First-principles data

Formula  Case  Functional  Three-dimensional diffusion barrier [eV]
diamond-cubic C  germanium interstitial migration, charge state +2  HSE06  5.04